With r²SCAN, of the electrons alone, at long wavelengths, we obtain for scandium niobate (I41/a) a refractive index of 2.307 and a birefringence of 0.121.